Calculated properties

A neutral Cd monovacancy (VCd) in CdZnSeTe [P3m1, #156] (36-atom host supercell) was studied in DFT-PBE, where its calculated widest gap in the density of states around E$_F$ equals 0.998 eV and its calculated energy separation between the highest filled and lowest empty states equals 0.000 eV.

A two-dimensional structure of BiSbSeTe$_2$ [P2$_1$/m, #11] (2L) was studied in r2SCAN+rVV10, where its ionization potential equals 5.2 eV.

A neutral Sn monovacancy (VSn) in zirconium titanium tin sulfide ZrTiSn$_2$S$_8$ [C2/m, #12] (supercell size: 24 atoms, reference: pure elements) was studied in DFT (LDA) (remark: doubtful: it includes the strain energy of another functional's geometry), where its E$_{form}$ equals 2.4 eV.

Within vdW-DF2, a neutral W monovacancy (VW) in ordered W$_{0.5}$Mo$_{0.5}$Se$_2$ [Pmmn, #59] (supercell size: 24 atoms, reference: pure elements) (remark: doubtful: it includes the strain energy of another functional's geometry) is found to have an E$_{form}$ of 3.1 eV.

strontium sulfite [P2$_1$/m, #11] was studied in DFT-PBEsol, where its V/N equals 14 Å³/atom.

The (010) surface of TiW [Cmmm] (11.3 Å film) was studied in DFT-r2SCAN, where its work function equals 4.6 eV.

Within PBE+D3, Te$_3$Se$_5$ [Pm$\bar{3}$m, #221] is found to have a density of states within about 0.4 eV of the Fermi energy of 0.560 states/eV per atom and a highest zone-center phonon frequency of the computed cell of 179.8 1/cm.

Within DFT-PBE, Cd3Ga2GeO8 [Cm] is found to have a mean interatomic distance between cadmium and its 4 nearest neighbouring atoms of 2.230 angstrom.

A two-dimensional structure of Si$_3$As$_2$P was studied in DFT-PBEsol, where its ionization potential equals 5.4 eV.

A two-dimensional structure of bismuth tellurochloride [P6$_3$mc, #186] (layer count 1) was studied in r2SCAN+D3(BJ), where its electron band mass equals 0.16 m₀.

The (11-20) surface of Al2GaNP2 [P3m1] (5.5 Å film) was studied in PET-OMAD-S (machine-learned potential), where its surface energy σ equals 0.8 J/m².

SnGeS$_2$Se$_2$ [Pm, #6] was studied in PBE0@PBE, where its calculated electronic band gap equals 1.6 eV.

The (010) surface plane of hafnium platinum silicide HfPtSi$_2$ [Pmc2$_1$, #26] (d$_{slab}$ = 6.8 Å) was studied in DFT-PBEsol, where its work function equals 3.4 eV.

Within PBE+D3(BJ), WSSe [R3m] is found to have a V/N of 19 Å³/atom.

alpha-ScHO$_2$ was studied in DFT (LDA), where its calculated lowest direct bandgap equals 4.541 eV.

A neutral W monovacancy (VW) in niobium tungsten molybdenum sulfide NbW$_2$MoS$_8$ [P$\bar{6}$m2, #187] (36-atom host supercell) was studied in DFT (LDA), where its density of states within about 0.4 eV of the Fermi energy equals 0.248 states/eV per atom.